r²SCAN + Boltzmann transport with electron-phonon scattering predicts that anti-CdI2-type disilver monofluoride (remark: this method missed its lab check) has an electron-phonon resistivity at 295 K along [100] of 10.7 μΩ·cm, an electrical resistivity due to phonon scattering at 295 K, current along c of 76.5 μΩ·cm, an electron-phonon resistivity ρe-ph at 295 K (inverse of the orientationally averaged conductivity) of 15.0 μΩ·cm and a carrier mean free path of the electrons at 295 K, as the ρλ product over the electron-phonon resistivity of 15.0 nm.
DFT-PBEsol predicts that a Cl dopant on a Si site (ClSi) in Ru₂Si in Pnma, no. 62 (remark: not checked against measurements) has a formation energy relative to the most stable Cl site in the extreme Ru-rich limit, where a native defect has zero formation energy of 0.00 eV, a formation energy relative to the most stable Cl site in the extreme Si-rich limit, where a native defect has zero formation energy of 1.16 eV and a formation energy relative to the most stable Cl site, at the midpoint of the chemical potential range of 0.14 eV.
rev-vdW-DF2 on r²SCAN+rVV10 geometries predicts that one Mo atom on free-standing monolayer 1H-MoS2 with a vacancy of one Mo and three of its S neighbours (cut from the upper face) (remark: the same calculation in r2SCAN+rVV10 missed its lab check) has a maximum binding energy over all sites, relative to the free atom (positive = bound) of 7.85 eV and an energy of the most strongly bound site measured from the adatom state on the pristine sheet of -6.15 eV.
DFT-HSE06 gives substitutional In (InSi) in diamond cubic elemental silicon in Fd-3m, no. 227 (lowest-energy configuration for each charge state) a change in charged-state formation energy at EF = VBM, q = -1, hydrostatic ΔV/V = -1.5% of 107 meV, a change in charged-state formation energy at EF = VBM, q = -1, hydrostatic ΔV/V = +1.5% of -106 meV, a formation energy shift for q = -1 at EF = EV under -2% in-plane biaxial strain on (001), energetically preferred orientation of 79 meV, a formation energy shift for q = -1 at EF = EV under +2% in-plane biaxial strain on (001), energetically preferred orientation of -351 meV, a formation enthalpy change of the defect in charge state -1 with uniaxial loading along [110] to -1% strain, preferred orientation, Fermi energy at the valence-band edge of -33 meV and a formation enthalpy change of the defect in charge state -1 with uniaxial loading along [110] to +1% strain, preferred orientation, Fermi energy at the valence-band edge of -82 meV.
ωB97M-V//ωB97X-D3(BJ) gives gaseous Ir(acac) (name: (acetylacetonato)iridium) an energy change of the cation on relaxation from the neutral geometry of -0.02 eV.
HSE06 (relaxed in HSE06) gives interstitial O in amorphous InGaZnO4 of low density (4.75 g/cm³) (at a site where it rests at charge 0 as a peroxide ion, with O bonded to Ga at 1.90 Å, Ga at 1.95 Å, and O bonded to Zn at 2.07 Å, In at 2.33 Å) (remark: a learned potential made the glass; not checked against measurements, and a related check on crystals missed; one site in one model) a (0/-) defect level below the bottom of the conduction band of 0.94 eV, a (-/2-) defect level below the bottom of the conduction band of 1.26 eV, a (0/2-) defect level above the top of the valence band of 1.67 eV, an acceptor ionization energy (0/-) of 1.83 eV and a (-/2-) defect level above the top of the valence band of 1.51 eV.
ωB97M-V//ωB97X-D3(BJ) gives gaseous ZnCl(StBu) (name: (tert-butanethiolato)chlorozinc) a S 3p character of the vertically ionized orbital of 90 % and a √⟨r²⟩ of the orbital emptied upon vertical ionization of 1.6 Å.
RPBE//rev-vdW-DF2 predicts that the reaction CoHCl* + H* → CoCl* + H2* on Al/Co-terminated CoAl(110) (remark: the program warned about an electronic state; only an estimate, as no saddle converged) has an activation energy Ea (reference: reactants adsorbed separately) of 1.26 eV.
DD-PBE0 gives a-In-Ga-Zn-O (In:Ga:Zn = 1:3:6) containing an F_i defect (site where it relaxes to a fluoride ion in the -1 charge state, d(F–Zn) = 2.06, 2.09, 2.23 Å, EF = EC, μ_F = ½E(F₂)) (remark: a learned potential made the glass; not checked against measurements; one site in one model) a defect formation energy E^f[X^q] for q = -1 of -4.14 eV.
r²SCAN-D4//ωB97X-D3(BJ) predicts that the electron-capture-induced dissociation of vapor-phase Ti(SH) into SH and Ti⁻ (remark: not checked against measurements) has a thermochemical threshold at 0 K of 3.07 eV.
CCSD(T)//ωB97X-D3(BJ) predicts that the vapor-phase conversion of MoO₂F₂ and SiH₃ into MoO₂F and SiH₃F by an abstraction mechanism (remark: the same calculation in ωB97M-V missed its lab check on transition metals' reaction enthalpies) has a heat of reaction ΔH at 298 K of -87.1 kJ/mol.
RPBE//r²SCAN+rVV10 gives the reaction Sr* + 2 F* + 2 Hacac(g) → Sr vacancy + Sr(acac)2(g) + 2 HF(g) at a top Sr atom (originally bonded to 7 F) on (111) SrF₂ (1.29 nm² surface cell) (remark: r2SCAN+rVV10 missed its lab check on which materials etch) an overall reaction energy, normalized per atom removed of 4.34 eV.
optB88-vdW//r²SCAN+rVV10 gives (cyclopentadienyl)tris(dimethylamido)hafnium adsorbed on a full inhibitor layer of C6H6 (bound by C6H6 → C6H6*; 2.5 per nm²) on Ru(0001) (clean surface) (1.57 nm² supercell) (remark: not checked against measurements) an adsorption energy for molecular (undissociated) adsorption, negative if favorable of -0.95 eV.
scalar-relativistic PBE0 gives an isolated pair of neutral P and Bi atoms (lowest electronic state found, relative to the separate atoms) (remark: not checked against measurements; lacks spin-orbit coupling, which matters here) a potential energy of interaction with the atoms 1 Å apart of 154.2 eV, a potential energy of interaction with the atoms 1.1 Å apart of 101.4 eV, a potential energy of interaction with the atoms 1.2 Å apart of 67.45 eV, a potential energy of interaction with the atoms 1.3 Å apart of 44.71 eV, a potential energy of interaction with the atoms 1.4 Å apart of 29.03 eV and a potential energy of interaction with the atoms 1.5 Å apart of 18.08 eV.
HSE06 ΔSCF gives an O atom (bonded to 2 Hf at 1.99 to 2.54 Å and 1 Zr at 2.04 Å; 2.7 Å from the defect's centre; 3.1 Å into the orthorhombic Hf0.5Zr0.5O2 from the interface) at an O vacancy (charge -2; 5.7 Å into the orthorhombic Hf0.5Zr0.5O2 from the interface) in a stack of (100)-oriented orthorhombic Hf₀.₅Zr₀.₅O₂ on amorphous SiO₂ (remark: atoms' shifts narrowly missed their lab check; one small model of the interface; the alloy is an ordered stand-in) a core-level O 1s binding-energy shift (relative to the mean line inside the orthorhombic Hf0.5Zr0.5O2 without the defect) of -1.00 eV.
DFT-r2SCAN gives an O atom (bonded to 3 Ga; 2.50 Å from the defect) at interstitial H (charge -1; as a hydroxyl; nearest metals Ga at 2.3 Å, Ga at 2.5 Å, Ga at 2.6 Å, Zn at 3.1 Å and Zn at 3.1 Å) in amorphous gallium-zinc oxide (1:2 Ga:Zn) (remark: such values missed their lab check; a learned potential made the glass; metals trap two of the electrons, and in HSE06 such forms are almost never as stable as charge +1) a ¹⁷O quadrupole coupling constant (C_Q) of 5.65 MHz and a ηQ of 0.24.